Calculated properties

Crystal  Case  Theory  Remark  Thermochemical threshold energy at 0 K [eV]
the gas-phase dissociative ionization e⁻ + MoO2Cl2(thf) → MoOCl2(thf) + O⁺ + 2 e⁻  thf: tetrahydrofuran  PBE0-D3(BJ)//ωB97X-D3(BJ)  not checked against measurements; a ground state's spin is unsure  19.21
gas-phase ion-pair formation e⁻ + WF6·C4H8O → WF6⁻ + C4H8O⁺ + e⁻  thf: tetrahydrofuran  ωB97M-V//ωB97X-D3(BJ)  not checked against measurements  6.30
gas-phase dissociative electron attachment e⁻ + Y(NH2)(NMe2)2 → Y(NH2)(NMe2)⁻ + NMe2  -  PBE0-D3(BJ)//ωB97X-D3(BJ)  not checked against measurements  2.78
gas-phase dissociative ionization e⁻ + V(OH)(OEt)3 → V(OH)(OEt)2⁺ + OEt + 2 e⁻  -  B2GP-PLYP-D3(BJ)//ωB97X-D3(BJ)  not checked against measurements; a structure keeps a stray imaginary mode  10.11
gas-phase dissociative electron attachment e⁻ + S(NEt2)2 → S(NEt2)⁻ + NEt2  -  ωB97M-V//ωB97X-D3(BJ)  not checked against measurements  0.75
gas-phase dissociative electron attachment e⁻ + ScH(NMe2)2 → ScH(NMe2)⁻ + NMe2  -  CCSD(T)//ωB97X-D3(BJ)  not checked against measurements; spin-contaminated  3.29
gas-phase dissociative electron attachment e⁻ + MoF5(hmds) → MoF4(hmds)⁻ + F  hmds: bis(trimethylsilyl)amido  r2SCAN-D4//ωB97X-D3(BJ)  not checked against measurements  1.41
gas-phase dissociative ionization e⁻ + MnCp(C2Me2)(CO) → MnCp(C2Me2)⁺ + CO + 2 e⁻  C2Me2: 2-butyne  PBE0-D3(BJ)//ωB97X-D3(BJ)  not checked against measurements; a ground state's spin is unsure  6.47
gas-phase dissociative electron attachment e⁻ + GaMe3(thf) → GaMe2(thf)⁻ (as loosely held pieces) + CH3  thf: tetrahydrofuran  ωB97M-V//ωB97X-D3(BJ)  not checked against measurements  2.61
the gas-phase dissociative ionization e⁻ + Hf(NMe2)2(OEt) → Hf(NMe2)(OEt) + NMe2⁺ (rearranged) + 2 e⁻  -  B2GP-PLYP-D3(BJ)//ωB97X-D3(BJ)  not checked against measurements  9.48
gas-phase ion-pair formation e⁻ + BMe2(OtBu) → BMe(OtBu)⁺ + CH3⁻ + e⁻  -  CCSD(T)//ωB97X-D3(BJ)  not checked against measurements  9.47
the gas-phase dissociative ionization e⁻ + LaH(NMe2)2 → La(NMe2)2 + H⁺ + 2 e⁻  -  PBE0-D3(BJ)//ωB97X-D3(BJ)  not checked against measurements  16.41
dissociative electron attachment to gas-phase Cr(CO)4(PF3) producing Cr(CO)4⁻ and PF3  -  ωB97M-V//ωB97X-D3(BJ)  not checked against measurements  -0.02
gas-phase ion-pair formation e⁻ + SiI(OMe)3 → Si(OMe)3⁺ + I⁻ + e⁻  -  CCSD(T)//ωB97X-D3(BJ)  not checked against measurements  6.66
gas-phase dissociative ionization e⁻ + WCl4(OiPr)2 → WCl4(OiPr) + OiPr⁺ (rearranged) + 2 e⁻  -  PBE0-D3(BJ)//ωB97X-D3(BJ)  not checked against measurements  8.58
gas-phase dissociative ionization e⁻ + CrO2(OEt)2 → CrO2(OEt)⁺ + OEt + 2 e⁻  -  r2SCAN-D4//ωB97X-D3(BJ)  not checked against measurements; a structure keeps a stray imaginary mode  12.63
dissociative attachment of a free electron to MoF2Cl4 (gas phase, products MoF2Cl3⁻ and Cl)  -  CCSD(T)//ωB97X-D3(BJ)  not checked against measurements; a large triples correction  -2.55
the gas-phase dissociative ionization e⁻ + Cr(CO)4 → Cr(CO)3⁺ + CO + 2 e⁻  -  CCSD(T)//ωB97X-D3(BJ)  a large triples correction  7.88
the gas-phase dissociative electron attachment e⁻ + HfCl3(hmds) → HfCl3⁻ + hmds  hmds: bis(trimethylsilyl)amido  r2SCAN-D4//ωB97X-D3(BJ)  not checked against measurements  3.68
the gas-phase dissociative electron attachment e⁻ + TePhCl → TeCl + Ph⁻  -  ωB97M-V//ωB97X-D3(BJ)  not checked against measurements  1.56
gas-phase ion-pair formation e⁻ + BMe2Ph → BMe2⁺ + Ph⁻ + e⁻  -  CCSD(T)//ωB97X-D3(BJ)  not checked against measurements  9.96
gas-phase dissociative ionization e⁻ + Ti(C5Me5)H3 → TiH3 + C5Me5⁺ + 2 e⁻  -  B2GP-PLYP-D3(BJ)//ωB97X-D3(BJ)  not checked against measurements  10.98
gas-phase ion-pair formation e⁻ + BMe2(NC4H8) → BMe(NC4H8)⁺ + CH3⁻ + e⁻  ligand: pyrrolidino  ωB97M-V//ωB97X-D3(BJ)  not checked against measurements  9.78
reaction Rh(SiH3)(CO)3(g) + e⁻ → Rh(CO)3(g) + SiH3⁻(g)  -  CCSD(T)//ωB97X-D3(BJ)  not checked against measurements  1.55
the gas-phase dissociative electron attachment e⁻ + Mo(allyl)2 → Mo(allyl) + allyl⁻  -  CCSD(T)//ωB97X-D3(BJ)  not checked against measurements; a ground state's spin is unsure  2.81
gas-phase dissociative electron attachment e⁻ + AsCl2(OiPr) → AsCl2 + OiPr⁻  -  ωB97M-V//ωB97X-D3(BJ)  not checked against measurements  1.51
gas-phase dissociative electron attachment e⁻ + BMe2(Me-amd) → BMe2 + Me-amd⁻  Me-amd: N,N'-dimethylacetamidinato  PBE0-D3(BJ)//ωB97X-D3(BJ)  not checked against measurements  3.45
gas-phase dissociative electron attachment e⁻ + Ru(acac)2(cod) → Ru(acac)(cod)⁻ + acac  acac: acetylacetonato, cod: 1,5-cyclooctadiene  r2SCAN-D4//ωB97X-D3(BJ)  not checked against measurements  1.87
gas-phase dissociative ionization e⁻ + MgH(NEt2) → Mg(NEt2)⁺ (rearranged) + H + 2 e⁻  -  B2GP-PLYP-D3(BJ)//ωB97X-D3(BJ)  not checked against measurements  9.49
gas-phase dissociative ionization e⁻ + Pt(CO)2(NMe3) → Pt(CO)2⁺ + NMe3 + 2 e⁻  -  r2SCAN-D4//ωB97X-D3(BJ)  not checked against measurements  10.07
gas-phase dissociative ionization e⁻ + SnCl2(NMe2) → SnCl2 + NMe2⁺ (rearranged) + 2 e⁻  -  B2GP-PLYP-D3(BJ)//ωB97X-D3(BJ)  not checked against measurements  6.79
gas-phase dissociative electron attachment e⁻ + NbCl5(SMe2) → NbCl5⁻ + Me2S  -  r2SCAN-D4//ωB97X-D3(BJ)  not checked against measurements  -2.13